DFT results

When a C atom (in C5H12CuSi; bonded to H, C, Si and Cu) of the adsorbed product of the step O-H* + Cu(hfac)(vtms) → O-Cu(vtms)* + Hhfac (vtms = vinyltrimethylsilane) on HfO2(-111) (monoclinic, hydroxylated, 2.3 terminal OH nm⁻² + 2.3 bridging OH nm⁻²) (adsorbate coverage of 0.76 per nm²) is calculated with r2SCAN+rVV10 (remark: the product may have lower forms), the C-H bond distance is 1.09 Å, the d(C–C) is 1.40 Å, the C-Si bond distance is 1.88 Å, the C-Cu bond distance is 1.96 Å and the height relative to the topmost heavy atom of the surface before adsorption is 2.2 Å.
We ran r2SCAN+rVV10 on a C atom (bonded to H, 2 C and Ru, and to Cu of the surface) of intact adsorbed Ru(EtCp)2 on clean (100) surface of copper (adsorbate coverage of 0.99 per nm²) (remark: partly dissociated, with a bond stretched by over 18%) and found that its C-H bond distance is 1.14 Å, its d(C–C) is 1.45 Å, its C-Ru bond distance is 2.53 Å, its bond length between adsorbate C and surface Cu is 2.07 Å and its height relative to the topmost heavy atom of the surface before adsorption is 2.0 Å.
We ran r2SCAN+rVV10 on a C atom (bonded to H and 2 C, and to Si of the surface) of intact adsorbed Ru(EtCp)2 on (100)-oriented Si0.5Ge0.5 with a bare surface (tilted dimers, p(2×2) superstructure) (adsorbate coverage of 0.82 per nm²) (remark: one random arrangement of the alloy; partly dissociated, with a bond stretched by over 18%) and found that its C-H bond distance is 1.10 Å, its shortest C-C bond distance is 1.48 Å, its length of the longest carbon–carbon bond is 1.50 Å, its bond length between adsorbate C and surface Si is 1.94 Å and its height relative to the topmost heavy atom of the surface before adsorption is 1.4 Å.
When a C atom (bonded to H and 2 C, and to Ta of the surface) of intact adsorbed pyridine on bare Ta(110) (coverage 0.81 per nm²) is calculated with r2SCAN+rVV10, the C-H bond distance is 1.08 Å, the shortest C-C bond distance is 1.43 Å, the length of the longest carbon–carbon bond is 1.45 Å, the bond length between adsorbate C and surface Ta is 2.32 Å and the height relative to the topmost heavy atom of the surface before adsorption is 2.3 Å.
We ran r2SCAN+rVV10 on a C atom (bonded to 3 H and C) of intact adsorbed EtNH2 on amorphous Al2O3 with 7.2 OH per nm² (coverage 0.90 per nm²) (remark: one small patch, and a learned potential made the glass; the surface is metastable, as it has a lower form) and found that its C-H bond distance is 1.09 Å, its d(C–C) is 1.52 Å and its height relative to the topmost heavy atom of the surface before adsorption is 2.0 Å.
We ran r2SCAN+rVV10 on a C atom (bonded to H and 2 C, and to O of the surface) of intact adsorbed CpH on Ru(0001), with a quarter layer of O in hcp hollows (2×2) (coverage 0.99 per nm²) (remark: a bond of the surface opens) and found that its C-H bond distance is 1.09 Å, its shortest C-C bond distance is 1.53 Å, its length of the longest carbon–carbon bond is 1.55 Å, its bond length between adsorbate C and surface O is 1.44 Å and its height relative to the topmost heavy atom of the surface before adsorption is 1.4 Å.
When a C atom (in C8H18N2W; bonded to 3 H and C; one of 6 alike) of the adsorbed product of the step O-H* + O-W(NtBu)2(NMe2)* → (O)2W(NtBu)2* + HNMe2 (earlier: W(NtBu)2(NMe2)2 binds at O-H and loses NMe2 as HNMe2) on a-InGaZnO4 with OH coverage of 6.9 nm⁻² (adsorbate coverage of 0.86 per nm²) is calculated with r2SCAN+rVV10 (remark: one small patch, and a learned potential made the glass; the surface is metastable, as it has a lower form; the product may have lower forms), the C-H bond distance is 1.09 Å, the d(C–C) is 1.53 Å and the height relative to the topmost heavy atom of the surface before adsorption is 3.6 Å.
When a C atom (in CH3; bonded to 3 H, and to Al of the surface) of the adsorbed product of the step GaMe3 → GaMe2* + Me* on clean (111) surface of aluminum (adsorbate coverage of 0.91 per nm²) is calculated with r2SCAN+rVV10 (remark: the product may have lower forms), the C-H bond distance is 1.09 Å, the bond length between adsorbate C and surface Al is 2.01 Å and the height relative to the topmost heavy atom of the surface before adsorption is 2.6 Å.